First-principles data

DFT-HSE06 predicts that an Ag<sub>Zn</sub>-Li<sub>i</sub> pair in ZnO (Q = +1, S = 1/2, point group ~Cs) has a net spin magnetization summed over all Ag sites of 0.42 electrons, a net spin magnetization summed over all Li sites of 0.00 electrons, a net spin magnetization summed over all O sites of 0.57 electrons and a net spin magnetization summed over all Zn sites of 0.02 electrons.
DD-PBE0 on HSE06 geometries gives Ag<sub>Ga</sub> in GaN (q = +1, S = 3/2, approximately C_3v symmetry) a net spin magnetization summed over all Ag sites of 0.55 electrons, a net spin magnetization summed over all Ga sites of -0.01 electrons and a net spin magnetization summed over all N sites of 2.45 electrons.
r2SCAN on HSE06 geometries predicts that Ag on Si's site in 4H-SiC (P63mc) (4H polytype, charge 0, spin 3/2, on the hexagonal site of Si, about C3v symmetry) has a net spin magnetization summed over all Ag sites of 0.46 electrons, a net spin magnetization summed over all C sites of 2.35 electrons and a net spin magnetization summed over all Si sites of 0.18 electrons.